- Mn4NiO5 [Amm2]: DFT (r2SCAN) magnetic moment per atom 0.30 Bohr magnetons per atom
- V2S3Te [P3m1, No. 156]: PBE+D3(BJ) magnetic moment per atom 0.26 Bohr magnetons per atom